First-principles data

According to DFT-HSE06, wurtzite indium monophosphide has a C44 of 29.89 GPa, an isotropic Poisson ratio (VRH) of 0.274, a HV (empirical estimate) of 5.377 GPa, a polycrystalline longitudinal sound velocity of 4.928 km/s, a S-wave velocity of the polycrystalline material of 2.748 km/s and a Debye temperature derived from elastic moduli of 308.8 K. Experimentally, InP (F-43m) has a longitudinal speed of sound of 5.13 km/s and a transverse speed of sound of 3.1 km/s. Experimentally, InP (zincblende, F-43m) has a Poisson's ratio of 0.37 (single crystal, 300 K, stress and strain within (111) plane, derived from measured elastic constants, ultrasound velocity), a Knoop hardness of 535 kgf/mm² (300 K) and a Debye temperature of 321 K (300 K).
At the PET-OMat-S (machine-learned potential) level, WFePt2 in P4/mmm shows a C44 of 124.1 GPa, an isotropic Poisson ratio (VRH) of 0.282, a polycrystalline longitudinal sound velocity of 4.618 km/s, a S-wave velocity of the polycrystalline material of 2.545 km/s and a Debye temperature derived from elastic moduli of 343.6 K.
According to SevenNet-l3i5 (machine-learned potential), HgGeSb2 in I-42d has a C44 of 12.98 GPa, an isotropic Poisson ratio (VRH) of 0.358, a polycrystalline longitudinal sound velocity of 2.740 km/s, a S-wave velocity of the polycrystalline material of 1.288 km/s and a Debye temperature derived from elastic moduli of 134.8 K.
According to MACE-MPA-0+D3(BJ) (machine-learned potential), GeInBiSe in P3m1 has a C44 of 13.76 GPa, a maximum zone-centre vibrational frequency of the computational cell of 222.6 cm⁻¹ and an isotropic Poisson ratio (VRH) of 0.360.
According to DFT-PBEsol, NaAgCdS2 in P3m1 has a C44 of 9.48 GPa, a maximum zone-centre vibrational frequency of the computational cell of 239.1 cm⁻¹, an isotropic Poisson ratio (VRH) of 0.329, a polycrystalline longitudinal sound velocity of 3.466 km/s, a S-wave velocity of the polycrystalline material of 1.751 km/s and a Debye temperature derived from elastic moduli of 211.2 K.
According to SevenNet-l3i5 (machine-learned potential), Pt2AuIn in I4/mmm has a C44 of 47.53 GPa, a maximum zone-centre vibrational frequency of the computational cell of 149.7 cm⁻¹, an isotropic Poisson ratio (VRH) of 0.417, a polycrystalline longitudinal sound velocity of 3.601 km/s, a S-wave velocity of the polycrystalline material of 1.355 km/s and a Debye temperature derived from elastic moduli of 177.1 K.
At the PET-OMAD-S (machine-learned potential) level, Ca2Pb2AsP in P4mm shows a C44 of 15.63 GPa, a maximum zone-centre vibrational frequency of the computational cell of 300.0 cm⁻¹, an isotropic Poisson ratio (VRH) of 0.290, a polycrystalline longitudinal sound velocity of 3.305 km/s, a S-wave velocity of the polycrystalline material of 1.798 km/s and a Debye temperature derived from elastic moduli of 197.8 K.
According to MACE-MPA-0 (machine-learned potential), MnFeNi4Si2 in P4/mmm has a C44 of 94.63 GPa, a maximum zone-centre vibrational frequency of the computational cell of 317.8 cm⁻¹, an isotropic Poisson ratio (VRH) of 0.332, a polycrystalline longitudinal sound velocity of 6.086 km/s, a S-wave velocity of the polycrystalline material of 3.049 km/s and a Debye temperature derived from elastic moduli of 455.1 K.
According to PET-OMAD-S (machine-learned potential), Hg4SrBi2 in R-3m has a C44 of 3.59 GPa, a maximum zone-centre vibrational frequency of the computational cell of 111.0 cm⁻¹, an isotropic Poisson ratio (VRH) of 0.438, a polycrystalline longitudinal sound velocity of 2.034 km/s, a S-wave velocity of the polycrystalline material of 0.675 km/s and a Debye temperature derived from elastic moduli of 74.75 K.
According to SevenNet-0 (machine-learned potential), Nb2Fe in I4/mmm (remark: doubtful: it relaxed to a cell whose proportions differ from the given one's by over 8%) has a C44 of 35.15 GPa, a maximum zone-centre vibrational frequency of the computational cell of 221.5 cm⁻¹, an isotropic Poisson ratio (VRH) of 0.420, a polycrystalline longitudinal sound velocity of 5.540 km/s, a S-wave velocity of the polycrystalline material of 2.052 km/s and a Debye temperature derived from elastic moduli of 277.0 K.
At the PET-OMat-S (machine-learned potential) level, Ti2In2N in R-3m shows a C44 of 41.06 GPa, an isotropic Poisson ratio (VRH) of 0.286, a polycrystalline longitudinal sound velocity of 4.999 km/s, a S-wave velocity of the polycrystalline material of 2.735 km/s and a Debye temperature derived from elastic moduli of 354.2 K.
At the SevenNet-0 (machine-learned potential) level, Hg5ZnSeSTe4 in P3m1 (1 + 1 superlattice) shows a C44 of 7.68 GPa, a maximum zone-centre vibrational frequency of the computational cell of 228.6 cm⁻¹, an isotropic Poisson ratio (VRH) of 0.392, a polycrystalline longitudinal sound velocity of 2.570 km/s, a S-wave velocity of the polycrystalline material of 1.083 km/s and a Debye temperature derived from elastic moduli of 113.7 K.
At the DFT-HSE06 level, SrCuP in P-6m2 shows a C44 of 34.90 GPa, an isotropic Poisson ratio (VRH) of 0.213, a polycrystalline longitudinal sound velocity of 5.234 km/s, a S-wave velocity of the polycrystalline material of 3.159 km/s and a Debye temperature derived from elastic moduli of 377.0 K.
At the rigid-ion Morse (force field) level, NiAs-type baria in P6_3/mmc shows a C44 of 34.29 GPa, an isotropic Poisson ratio (VRH) of 0.294, a polycrystalline longitudinal sound velocity of 3.878 km/s, a S-wave velocity of the polycrystalline material of 2.096 km/s and a Debye temperature derived from elastic moduli of 252.9 K. Experimentally, BaO (NaCl structure, Fm-3m) has a Debye temperature of 291 K (from elastic constants, from measured elastic constants). Experimentally, BaO (rock salt, Fm-3m) has a Poisson's ratio of 0.297 (298 K, adiabatic, Hill average of single-crystal constants, ultrasonic pulse), a longitudinal speed of sound of 4.489 km/s (280 K, adiabatic, Hill average of single-crystal constants, ultrasonic pulse) and a transverse speed of sound of 2.473 km/s (280 K, adiabatic, Hill average of single-crystal constants, ultrasonic pulse).
At the PET-OMat-S (machine-learned potential) level, MoPd3 in I4/mmm shows a C44 of 116.9 GPa, a maximum zone-centre vibrational frequency of the computational cell of 206.8 cm⁻¹, an isotropic Poisson ratio (VRH) of 0.320, a polycrystalline longitudinal sound velocity of 5.296 km/s, a S-wave velocity of the polycrystalline material of 2.725 km/s and a Debye temperature derived from elastic moduli of 367.8 K.
At the MACE-MPA-0 (machine-learned potential) level, Zn2Ga2O5 in R3m shows a C44 of 49.05 GPa, a maximum zone-centre vibrational frequency of the computational cell of 621.6 cm⁻¹, an isotropic Poisson ratio (VRH) of 0.364, a polycrystalline longitudinal sound velocity of 6.194 km/s, a S-wave velocity of the polycrystalline material of 2.866 km/s and a Debye temperature derived from elastic moduli of 426.9 K.
According to DFT-r2SCAN, MnCrB4 in P6/mmm (2 + 2 superlattice) (remark: doubtful) has a C44 of 133.2 GPa, an orbital magnetic moment of the most magnetic element of 0.003 Bohr magnetons, an isotropic Poisson ratio (VRH) of 0.186, a polycrystalline longitudinal sound velocity of 9.172 km/s, a S-wave velocity of the polycrystalline material of 5.698 km/s and a Debye temperature derived from elastic moduli of 940.9 K.
According to SevenNet-l3i5 (machine-learned potential), Yb2Eu2Bi2O in I4/mmm (1 + 1 superlattice) has a C44 of 11.19 GPa, a maximum zone-centre vibrational frequency of the computational cell of 269.4 cm⁻¹, an isotropic Poisson ratio (VRH) of 0.333, a polycrystalline longitudinal sound velocity of 2.812 km/s, a S-wave velocity of the polycrystalline material of 1.408 km/s and a Debye temperature derived from elastic moduli of 155.5 K.
According to DFT-PBEsol, MgYCuAsP in P3m1 (2 + 2 superlattice) (remark: doubtful: differences from other cells or methods may come from unequal k-meshes, smearings or other settings) has a C44 of 43.75 GPa.
According to SevenNet-0 (machine-learned potential), Y10CP in R-3m (1 + 1 superlattice) has a C44 of 9.35 GPa, an isotropic Poisson ratio (VRH) of 0.406, a polycrystalline longitudinal sound velocity of 3.740 km/s, a S-wave velocity of the polycrystalline material of 1.491 km/s and a Debye temperature derived from elastic moduli of 163.8 K.
At the PET-OMat-S (machine-learned potential) level, ZrSnS4 in I-4 shows a C44 of 8.42 GPa, a maximum zone-centre vibrational frequency of the computational cell of 366.9 cm⁻¹, an isotropic Poisson ratio (VRH) of 0.236, a polycrystalline longitudinal sound velocity of 2.400 km/s, a S-wave velocity of the polycrystalline material of 1.411 km/s and a Debye temperature derived from elastic moduli of 147.0 K.
At the MACE-MPA-0 (machine-learned potential) level, Cs3CuAgI in P4/mmm (1 + 1 superlattice) shows a C44 of 1.88 GPa, an isotropic Poisson ratio (VRH) of 0.296, a polycrystalline longitudinal sound velocity of 1.885 km/s, a S-wave velocity of the polycrystalline material of 1.015 km/s and a Debye temperature derived from elastic moduli of 93.63 K.
According to MACE-MPA-0 (machine-learned potential), Zr6FeSe2 in P-62m has a C44 of 69.81 GPa, a maximum zone-centre vibrational frequency of the computational cell of 189.8 cm⁻¹, an isotropic Poisson ratio (VRH) of 0.336, a polycrystalline longitudinal sound velocity of 5.503 km/s, a S-wave velocity of the polycrystalline material of 2.732 km/s and a Debye temperature derived from elastic moduli of 340.3 K.
At the PET-OMat-S (machine-learned potential) level, Nb2Ru4TiAl in P4/mmm (1 + 1 superlattice) shows a C44 of 95.62 GPa, an isotropic Poisson ratio (VRH) of 0.317, a polycrystalline longitudinal sound velocity of 6.102 km/s, a S-wave velocity of the polycrystalline material of 3.157 km/s and a Debye temperature derived from elastic moduli of 425.1 K.
According to PET-OMat-S (machine-learned potential), VCoSi2 in P4/nmm has a C44 of 131.2 GPa, a maximum zone-centre vibrational frequency of the computational cell of 417.7 cm⁻¹, an isotropic Poisson ratio (VRH) of 0.230, a polycrystalline longitudinal sound velocity of 7.530 km/s, a S-wave velocity of the polycrystalline material of 4.460 km/s and a Debye temperature derived from elastic moduli of 635.9 K.
According to PET-OMat-S (machine-learned potential), Al2S2Te in I4_1md has a C44 of 17.41 GPa, a maximum zone-centre vibrational frequency of the computational cell of 461.5 cm⁻¹, an isotropic Poisson ratio (VRH) of 0.217, a polycrystalline longitudinal sound velocity of 3.910 km/s, a S-wave velocity of the polycrystalline material of 2.351 km/s and a Debye temperature derived from elastic moduli of 260.4 K.
According to PET-MAD-S 1.6 (machine-learned potential), RhAuIn4 in P4/mmm has a C44 of 19.89 GPa, an isotropic Poisson ratio (VRH) of 0.390, a polycrystalline longitudinal sound velocity of 3.349 km/s, a S-wave velocity of the polycrystalline material of 1.423 km/s and a Debye temperature derived from elastic moduli of 170.0 K.
At the PET-MAD-S 1.6+D3(BJ) (machine-learned potential) level, Cd4SSeTe2 in I-4 shows a C44 of 20.25 GPa, a maximum zone-centre vibrational frequency of the computational cell of 256.0 cm⁻¹, an isotropic Poisson ratio (VRH) of 0.366, a polycrystalline longitudinal sound velocity of 3.408 km/s, a S-wave velocity of the polycrystalline material of 1.568 km/s and a Debye temperature derived from elastic moduli of 168.6 K.
At the DFT-PBEsol level, Co2AgSn in P4/mmm shows a C44 of 109.2 GPa, an isotropic Poisson ratio (VRH) of 0.335, a polycrystalline longitudinal sound velocity of 4.934 km/s, a S-wave velocity of the polycrystalline material of 2.458 km/s and a Debye temperature derived from elastic moduli of 341.1 K.
At the PET-OMat-S (machine-learned potential) level, LiSmTeSe in R-3m (2 + 2 superlattice) shows a C44 of 14.85 GPa, an isotropic Poisson ratio (VRH) of 0.272, a polycrystalline longitudinal sound velocity of 3.298 km/s, a S-wave velocity of the polycrystalline material of 1.845 km/s and a Debye temperature derived from elastic moduli of 203.7 K.
At the SevenNet-l3i5 (machine-learned potential) level, ordered Mo0.5W0.5B2 in R-3m (2 + 2 superlattice) shows a C44 of 115.3 GPa, an isotropic Poisson ratio (VRH) of 0.328, a polycrystalline longitudinal sound velocity of 7.198 km/s, a S-wave velocity of the polycrystalline material of 3.641 km/s and a Debye temperature derived from elastic moduli of 578.2 K.
According to PET-OMat-S (machine-learned potential), Ti3MoCu2 in P4/mmm has a C44 of 37.97 GPa, an isotropic Poisson ratio (VRH) of 0.368, a polycrystalline longitudinal sound velocity of 5.215 km/s, a S-wave velocity of the polycrystalline material of 2.386 km/s and a Debye temperature derived from elastic moduli of 324.4 K.